Computed values

Crystal, Symmetry, Functional, Remark, Result
NdCuGe₂, No. 63, DFT (r2SCAN), 4f levels left out, calculated bandgap energy 0.00 eV
Mg₂RhIn, No. 194, DFT (r2SCAN), -, L* value 79; color coordinate a* -7; CIE 1976 b* coordinate 8; chroma C* 11
Sc4AsTe2Se, P2/m, DFT (r2SCAN), -, nearest-neighbour bond length d(Sc–As) 2.66 Å; nearest-neighbour bond length d(Sc–Se) 2.72 Å; nearest-neighbour bond length d(Sc–Te) 2.96 Å
Ca₂Ni₂Sn, No. 15, DFT (r2SCAN), -, ρλ figure of merit along the worst transport axis 27.9 ×10⁻¹⁶ Ω m²